DFT results

When KCu₂I₃ [Cmc2₁] is calculated with r²SCAN+rVV10, the D_calc is 4.44 g/cc, the energy relative to competing phases is 75 meV per atom and the E_coh is 2.88 eV per atom.
We ran r²SCAN on La₂AlSi₂ [Cmcm] and found that its D_calc is 4.92 g/cc, its energy relative to competing phases is 30 meV per atom, its E_coh is 4.90 eV per atom and its electronic DOS g(EF) is 0.40 per eV per atom.
When Br₂O [I4₁/amd] is calculated with r²SCAN+D4, the D_calc is 4.06 g/cc and the energy relative to competing phases is 293 meV per atom.
We ran PBE on CsK2As [P4/mmm] and found that its D_calc is 1.54 g/cc, its energy relative to competing phases is 102 meV per atom, its E_coh is 1.56 eV per atom and its electronic DOS g(EF) is 0.41 per eV per atom.
When Cs₂AlF₅ [P4/mmm] is calculated with r²SCAN, the D_calc is 4.63 g/cc, the energy relative to competing phases is 82 meV per atom and the E_coh is 4.60 eV per atom.
When Ti₂OsCu₃Al₂ [Pn3̄m] is calculated with PBE, the D_calc is 7.88 g/cc, the energy relative to competing phases is 49 meV per atom, the E_coh is 4.90 eV per atom and the electronic DOS g(EF) is 0.42 per eV per atom.
We ran PBE on KPbLuF6 [Amm2] and found that its D_calc is 6.50 g/cc and its E_coh is 4.83 eV per atom.
We ran r²SCAN on Ce₃TlN [Pm3̄m] and found that its D_calc is 8.50 g/cc, its energy relative to competing phases is -68 meV per atom, its E_coh is 4.70 eV per atom and its electronic DOS g(EF) is 0.88 per eV per atom.
When NbW3B4 [P4/mmm] is calculated with r²SCAN, the D_calc is 12.66 g/cc, the energy relative to competing phases is 228 meV per atom, the E_coh is 7.17 eV per atom and the electronic DOS g(EF) is 0.43 per eV per atom.
We ran r²SCAN+rVV10 on Mg(OH)₂·H₂O [P1] and found that its D_calc is 1.97 g/cc and its E_coh is 4.03 eV per atom.
When Co₃Ni₂Be₄P [R3̄m] is calculated with r²SCAN, the D_calc is 6.72 g/cc, the energy relative to competing phases is 89 meV per atom, the E_coh is 4.54 eV per atom and the electronic DOS g(EF) is 0.41 per eV per atom.
When La₄Mn [P3̄m1] is calculated with r²SCAN, the D_calc is 5.87 g/cc, the E_coh is 3.68 eV per atom and the electronic DOS g(EF) is 0.77 per eV per atom.
When KCd₄P₃ [R3̄m] is calculated with r²SCAN, the D_calc is 4.92 g/cc, the energy relative to competing phases is -32 meV per atom and the E_coh is 2.22 eV per atom.
We ran r²SCAN on LiAsSe₂ [Cc] and found that its D_calc is 4.37 g/cc, its energy relative to competing phases is -17 meV per atom and its E_coh is 3.02 eV per atom.
We ran PBE on Ta₃Re₂Ir [P3̄m1] and found that its D_calc is 18.69 g/cc, its energy relative to competing phases is 120 meV per atom, its E_coh is 8.26 eV per atom and its electronic DOS g(EF) is 1.03 per eV per atom.
When Hf₂IrTe₂ [R3̄m] is calculated with r²SCAN+rVV10, the D_calc is 10.44 g/cc, the energy relative to competing phases is 297 meV per atom, the E_coh is 5.90 eV per atom and the electronic DOS g(EF) is 0.30 per eV per atom.
We ran PBE on Ta₄AlGe [F222] and found that its D_calc is 13.30 g/cc, its energy relative to competing phases is 48 meV per atom, its E_coh is 6.86 eV per atom and its electronic DOS g(EF) is 0.69 per eV per atom.
We ran r²SCAN+U on FePO₄ [I4̄] and found that its D_calc is 2.52 g/cc and its energy relative to competing phases is 28 meV per atom. Measurements on FePO4 (phase not stated) find a density of 3.04 g/cm³.
We ran r²SCAN+rVV10 on Si₂H₆Te [Fmm2] and found that its D_calc is 2.21 g/cc and its E_coh is 2.91 eV per atom.
When KFe2P2 [I4/mmm] is calculated with r²SCAN, the D_calc is 3.61 g/cc, the energy relative to competing phases is -58 meV per atom and the E_coh is 3.89 eV per atom.
We ran PBE on La₄Mn₂P₂O₅ [R3̄m] and found that its D_calc is 5.86 g/cc, its energy relative to competing phases is 49 meV per atom and its E_coh is 6.09 eV per atom.
We ran r²SCAN+U on FeAl₃O₆ [R32] and found that its D_calc is 4.33 g/cc.
We ran r²SCAN on Mo₃B₂ [P4/mbm] and found that its D_calc is 9.05 g/cc, its energy relative to competing phases is 21 meV per atom, its E_coh is 6.25 eV per atom and its electronic DOS g(EF) is 0.47 per eV per atom. In experiments on it, the density is 9.07 g/cm³ (tetragonal, theoretical density from lattice).
When Cs₂TiP₂ [Ibam] is calculated with PBE, the D_calc is 3.46 g/cc, the energy relative to competing phases is -16 meV per atom and the E_coh is 3.41 eV per atom.